amorphous SiO₂ surface with an OH density of 4.1 nm⁻², reaction O-H* + SiH2(NEt2)2 → O-SiH(NEt2)2* + H2 (SiH2(NEt2)2 = bis(diethylamino)silane), 1.45 nm² supercell / rev-vdW-DF2//r2SCAN+rVV10 (remark: r2SCAN+rVV10 missed its lab check on barriers; one patch of a glass that a learned potential made; the adsorbed and transition states count from slightly different forms of the surface; the slab has a lower form) / activation barrier from the adsorbed state: 1.36 eV
H-terminated Si₀.₅Ge₀.₅(100)-(2×1) with one H per dimer atom, etch step (*GeH)(*Si)2SiH + H2O(g) → (*Si)2SiH(OH) + *GeH2 (H2O breaking the Si-Ge dimer bond), central Si, starting bonds to H/Si/Si/Ge = 1.49/2.35/2.36/2.46 Å, dissociation of the 2.46 Å bond, 1.22 nm² per cell / HSE06-D3(BJ)//r2SCAN+rVV10 with a ωB97M-V cluster correction (remark: r2SCAN+rVV10 missed its lab check on barriers; one random arrangement of the alloy) / activation energy from the adsorbed state: 1.22 eV / transition-state energy minus the sum of the isolated reactant energies: 1.03 eV / activation energy of the reverse reaction: 1.79 eV / overall reaction barrier, taken as the greatest climb from any state to one after it: 1.22 eV
Si₃N₄(0001) (β phase) covered by NH₂ at 6.0 per nm² and NH at 6.0 per nm², etch step (*N)2(*NH)Si(NH2) + HF(g) → (*N)(*NH)SiF(NH2) + *NH (HF breaking the Si-N back bond (to *N)), 1.50 nm² surface cell / r2SCAN+rVV10 (remark: this method missed its lab check on barriers; a higher saddle may lie on the way) / activation energy from the adsorbed state: 1.88 eV / relative energy of the transition state, with the separated reactants as zero: 1.09 eV
fluorinated α-Al2O3(0001), with 15.3 F per nm², ligand transfer F* + BCl3 → Cl* + BFCl2, which hands Cl to a top Al atom (originally bonded to 3 O and 3 F; already with 2 Cl in place of as many F), 1.37 nm² cell / ωB97M-V//r2SCAN+rVV10 (remark: r2SCAN+rVV10 missed its lab check on barriers; a lower path may exist; a surface atom is also pulled from its site) / activation energy from the adsorbed state: 2.11 eV / relative energy of the transition state, with the separated reactants as zero: 1.75 eV / reverse activation energy from the adsorbed products: 0.62 eV / highest overall barrier between any state and a later state, with the desorption step counted: 2.11 eV